Simulation summary

Ag₂FeSn₃Se₈ (R-3m) | DFT (r2SCAN) | N(EF) including spin-orbit coupling: 0.28 per eV per atom
Sr4InP (P4/mmm) | DFT (r2SCAN) | free-carrier plasma frequency: 1.61 eV | root mean square (RMS) electron velocity on the Fermi surface: 2.90 ×10⁵ m/s | resistivity–mean free path product (ρλ): 61.3 ×10⁻¹⁶ Ω m² | ωp,min: 1.50 eV | Drude plasma energy (maximum over directions): 1.82 eV | product of bulk resistivity and mean free path (ρ0λ) along the optimal axis: 61.2 ×10⁻¹⁶ Ω m²
Ba₂Pb (Pnma) | DFT (r2SCAN) | calculated min. direct gap (incl. SOC): 0.16 eV
RbAgPuCl6 (P-31c) | r²SCAN+U | mean Rb Bader volume: 29.2 Å^3 | mean Ag Bader volume: 19.7 Å^3 | mean Pu Bader volume: 18.1 Å^3 | mean Cl Bader volume: 33.9 Å^3